Calculated properties

r2SCAN gives (111) cleavage through a layer of interstitial H in carbon (C) (Fd3̄m, cubic) (18.24 H atoms/nm² (1 per primitive in-plane cell), charge-neutral supercell, cleaved between atomic layers 1.54 Å apart) (remark: the electronic state may change as the cut opens; the guests by themselves already part the crystal) a largest atomic magnetic moment (rigidly separated, far apart) of 0.52 μB.
HSE06 predicts that interstitial Co in AlIn₃As₄ (P4̄3m, cubic) (ordered phase of the alloy) (remark: a lower state may be missing; a charge may not be stable; this method missed its lab check on levels) has a zero phonon line (electron capture at charge +2) of 0.76 eV.
PBE0-D3(BJ)//ωB97X-D3(BJ) gives the product complex of the gas-phase silylation TiCpCl3 + SiH4 → Ti(SiH3)Cl3 + CpH (2S+1 = 1) (remark: not checked against measurements) an enthalpy at 298 K relative to the separated reactants of 150.4 kJ/mol.
r2SCAN-D4/SMD//B3LYP-D4 with no outer waters predicts that the aqueous conversion of [Fe(NH3)2(OH)(H2O)2]⁺ (trigonal bipyramidal, quintet) to [Fe(NH3)2(OH)(H2O)]⁺ (tetrahedral, quintet) (balanced by liquid water) (remark: not checked against measurements) has a standard Gibbs energy change at 25 °C of 6.3 kJ/mol.
a collision-limit estimate on CCSD(T)//PBE0-D3(BJ) predicts that the gas-phase reaction AgCl(thf) → AgCl + THF (thf: tetrahydrofuran) (remark: not checked against measurements) has a log10 of an upper bound on the high-pressure rate constant in s⁻¹ (200 °C) of 6.1, a log10 of an upper bound on the high-pressure rate constant in s⁻¹ (300 °C) of 8.0 and a log10 of an upper bound on the high-pressure rate constant in s⁻¹ (400 °C) of 9.4.
r2SCAN predicts that an O atom (bonded to 3 In and 1 Zn; 3.17 Å from the defect) at an O vacancy holding one H (charge -1; as H on metal; the missing O was bonded to 3 In and 1 Ga; nearest metals Ga at 1.7 Å, In at 2.4 Å, In at 2.6 Å, In at 2.9 Å and In at 3.4 Å) in amorphous In-Ga-Zn oxide (In:Ga:Zn = 3:1:1) (remark: not checked against measurements; a learned potential made the glass; it may ionize in a larger cell; metals trap two of the electrons, and in HSE06 such forms are almost never as stable as charge +1; includes a lasting rearrangement of the glass; without the cell's charged background, about 0.2 eV higher per unit of positive charge; with the core hole its sign may differ) has an initial-state O 1s binding-energy shift (relative to its element's mean in the defect-free film) of -0.47 eV and an initial-state O 1s binding-energy shift (relative to the same atom without the defect) of -0.49 eV.
r2SCAN + a Boltzmann size-effect model gives half-Heusler BiNiMg (J ∥ [101̄] on (111), single crystal, Fuchs-Sondheimer-type diffuse surfaces with p = 0) (remark: not checked against measurements; its bulk resistivity comes from a calculation that missed its lab check) a thin-film resistivity at 295 K (5 nm thick) of 22.1 μΩ cm, a thin-film resistivity at 295 K (10 nm thick) of 15.9 μΩ cm and a thin-film resistivity at 295 K (20 nm thick) of 12.7 μΩ cm.
r2SCAN+rVV10 gives the reaction [C6H6N]* + MoO2Cl2 → Cl* + [C6H6N]MoO2Cl at a full inhibitor layer of aniline (bound by aniline + OH* → C6H6N* + H2O; 4.3 per nm²), less one molecule per cell, on a-InGaZnO₄ (6.9 OH/nm²) (1.16 nm² surface unit cell) (remark: not checked against measurements; one patch of a glass that a learned potential made; the slab has a lower form) a reaction energy (from the separated reactants to the separated products) of 0.80 eV.
PBE0-D3(BJ)//ωB97X-D3(BJ) predicts that the gas-phase dissociative ionization e⁻ + Ni(MeCp)2 → Ni(MeCp) + MeCp⁺ + 2 e⁻ (remark: not checked against measurements; a ground state's spin is unsure) has a thermochemical threshold energy at 0 K of 11.40 eV.
ωB97M-V//ωB97X-D3(BJ) predicts that the reactant complex of the gas-phase oxidative addition W(CO)5 + H2O → WH(OH)(CO)5 (singlet) (remark: not checked against measurements) has an enthalpy at 298 K relative to the separated reactants of -85.3 kJ/mol.
PBEsol gives a rutile (100) TiO₂/HfO₂ SL (1 and 1 cation planes in turn, stress-free, space group Cmm2, the ideal rutile cell's axes, single domain at 0 K and fixed strain) (remark: the same calculation in r2SCAN+rVV10 missed its lab check; the cell is polar, so this may be a frozen ferroelectric's response; its symmetry isn't settled; undoped rutile TiO2 comes out much too soft) a mean static permittivity of 34.8, a static permittivity normal to the layers of 37.9, a static permittivity along a of 37.9, a static permittivity along b of 37.9 and a static permittivity along c of 28.7.
binary-encounter-Bethe (BEB) theory on Hartree-Fock orbitals with an ωB97M-V threshold predicts that gaseous SnMe(OH)2 (name: dihydroxo(methyl)tin) (remark: not checked against measurements) has a peak total electron-impact ionization cross section of 9.98 Å² and an electron energy at the peak of the ionization cross section of 78 eV.
HSE06 predicts that one H adatom on unsupported puckered single-layer GeSe (remark: such values missed their lab check) has a transition level above valence band (+1/-1) of 0.99 eV, a transition level below conduction band (+1/-1) of 0.92 eV and a transition level relative to the vacuum level (+1/-1) of -4.12 eV.
r2SCAN on r2SCAN+rVV10 geometries predicts that a Hf atom (bonded to 4 O, and to N of the surface) of intact adsorbed Hf(OMe)4 on β-Si₃N₄(0001) (6.0 NH₂/nm², 6.0 NH/nm²) (areal coverage of 0.67 per square nanometer) has a Bader charge of Hf (ground state) of 2.58 e, a Bader charge of Hf (with the core hole, counting its charge) of 2.72 e and an adsorbate's gain of Bader electrons with the core hole (which overstates the charge transfer) of 0.15.
r2SCAN+rVV10//rev-vdW-DF2 gives MoO(C₂H₅)Cl₃ on Mo(110) (remark: the same calculation in rev-vdW-DF2 missed its lab check; some starts fell apart, so it may be short-lived) a formation energy (against Mo(s), CH4(g), HCl(g), H2O(g) and H2(g)) of -4.53 eV.
harmonic transition-state theory on r2SCAN+rVV10//rev-vdW-DF2 gives the reaction Al(C2H5)3* → Al(C2H5)2* + C2H5* on Al-terminated θ-CuAl2(001) precovered with 2.2 dmap per nm² (1.83 nm² cell, dmap: 1-dimethylamino-2-propoxide) (remark: the same calculation in rev-vdW-DF2 missed its lab check on clean surfaces' barriers; the layer rearranges into a higher form than its reference, and a lower one may exist; may be too fast, as any rise to the separated fragments isn't counted) a log10 of the reaction probability per collision from the gas (300 °C, if the layer doesn't block it) of -9.2.
r2SCAN predicts that Be-doped polar orthorhombic ZrO₂ (Pca2₁) with Be on 3.12% of cation sites and charge-compensating vacancies on 1.56% of O sites ((111) film, 0% epitaxial strain, one Zr₃₁BeO₆₃ SQS supercell) (remark: not checked against measurements) has a lattice constant a of 5.291 Å, a lattice constant b of 5.086 Å and a lattice constant c of 5.079 Å.
r2SCAN + T-matrix and Boltzmann transport gives substitutional Na on the Ga site in alpha-gallium(III) oxide (R3̄c, rhombohedral) (defect charge -2, conc. 1E20 cm-3, w/o free-carrier scattering, directional avg.) (remark: this method missed its lab check on dopants that give free carriers; the defect's scattering is probably a little low) a lattice thermal conductivity at 300 K (free paths limited by boundaries to 20 nm) of 5.56 W/(m K), a lattice thermal conductivity at 300 K (free paths limited by boundaries to 100 nm) of 8.58 W/(m K) and a lattice thermal conductivity at 300 K (free paths limited by boundaries to 1000 nm) of 12.7 W/(m K).
RPBE//rev-vdW-DF2 predicts that SiF₃I_ad → SiF₂I_ad + F_ad on IrSi (011) (Si-terminated, axes b < a < c) (remark: not checked against measurements) has a reaction energy (each species adsorbed separately) of -1.36 eV.
r2SCAN+rVV10 predicts that (001)-oriented polar orthorhombic Hf₀.₅Zr₀.₅O₂ (space group Pca2_1) between short-circuited (110)-oriented molybdenum electrodes (8 cation planes thick, ordered alloy, bcc Mo strained to fit the film, abrupt single-domain model, polarization counted from cubic fluorite, polarized from bottom to top, with one O vacancy between cation planes 5 and 6 from the bottom, on a site that is fourfold in the bulk, one per 79 Å², neutral cell) (remark: not checked against measurements) has a distance from the emptied site to the nearest Zr (after relaxation) of 2.09 Å, a distance from the emptied site to the nearest O (after relaxation) of 2.36 Å and a distance from the emptied site to the nearest Hf (after relaxation) of 2.21 Å.
r2SCAN+SOC predicts that AgCa₂Si₃ (Fmmm, orthorhombic) (r2SCAN-relaxed structure, a < b < c) has a mean Fermi velocity of 5.07 ×10⁵ m/s.
PBEsol at r2SCAN's lattice gives substitutional Zr on the La site complexed with a native O interstitial in A-lanthana (charge -1, C3 but nearly C3v symmetry) a bond length O-Zr (at the defect) of 1.935 Å.
r2SCAN predicts that interstitial F at the Σ7 (321)[-111] symmetric tilt grain boundary in CsCl-type RuAl (Γ = 1/1.00 atoms/nm²) (remark: not checked against measurements; the host has moments that may be an artifact) has a Rice-Wang change in the work of separation per solute atom (negative if embrittling) (solute left where the cleavage finds it) of -2.41 eV, a change in the work of separation per area (solute left where the cleavage finds it) of -0.39 J/m² and a free-surface segregation energy from an interstitial site in bulk RuAl (negative if bound) (solute left where the cleavage finds it) of -4.60 eV.
ωB97X-D3(BJ) gives gas-phase ligand exchange between Zn(CH₃)₂ and BH₃ to form ZnH(CH₃) and BH₂CH₃ a reaction entropy at 298 K and 1 bar of 9.6 J/(mol K) and a zero-point contribution to the reaction enthalpy of 1.5 kJ/mol.